Simulation summary

## Al₂CuNi in R3m, No. 160
SOGGA results
remark: doubtful: it includes the strain energy of another functional's geometry
formation enthalpy: -0.10 eV atom⁻¹

## IrLaRhSb₂ in P4/nmm, No. 129
r2SCAN+SOC results
remark: doubtful: it includes the strain energy of another functional's geometry
formation enthalpy: -0.86 eV atom⁻¹

## Ba₂Ga₃Ge in P6/mmm, No. 191
r2SCAN+D3(BJ) results
remark: doubtful: it includes the strain energy of another functional's geometry
formation enthalpy: -0.62 eV atom⁻¹

## IrKSeTe in C2/m, No. 12
r2SCAN results
formation enthalpy: -0.68 eV atom⁻¹

## AgSb₅Sn₄ in I4/mmm, No. 139
r2SCAN+SOC results
remark: doubtful: it includes the strain energy of another functional's geometry
formation enthalpy: 0.08 eV atom⁻¹

## AuZn5 in P-62m
PBEsol results
formation enthalpy: -0.12 eV atom⁻¹

## H₄ISb in P4/nmm, No. 129
LAK results
remark: doubtful: it includes the strain energy of another functional's geometry
formation enthalpy: 0.08 eV atom⁻¹

## Ga₃S₂Se in Cm, No. 8
r2SCAN+D3(BJ) results
formation enthalpy: -0.77 eV atom⁻¹

## SnTe₈TiZr₂ in P2/m, No. 10, 2D sheet, 1 layer thick
HSE06+D3(BJ) results
remark: doubtful: it includes the strain energy of another functional's geometry
formation enthalpy: -0.51 eV atom⁻¹

## Ag2Cu3 in P4/mmm
HSE06 results
remark: doubtful: it includes the strain energy of another functional's geometry
formation enthalpy: 0.06 eV atom⁻¹

## CoRh₃Sc₂Sn₂ in Fmmm, No. 69
r2SCAN results
formation enthalpy: -0.69 eV atom⁻¹

## beta-rubidium silanide
HSE06 results
formation enthalpy: -0.15 eV atom⁻¹

## AsAuSr in P6̄m2, No. 187
r2SCAN+SOC results
remark: doubtful: it includes the strain energy of another functional's geometry
formation enthalpy: -1.07 eV atom⁻¹

## Rh₄SbZn₃ in I4/mmm, No. 139
PBEsol results
formation enthalpy: -0.46 eV atom⁻¹

## Ag₅Sn in C2/m, No. 12
PET-OMat-S (machine-learned potential) results
formation enthalpy: -0.02 eV atom⁻¹

## Ru7CuAl6 in P4/mmm
vdW-DF-cx results
remark: doubtful: it includes the strain energy of another functional's geometry
formation enthalpy: -0.44 eV atom⁻¹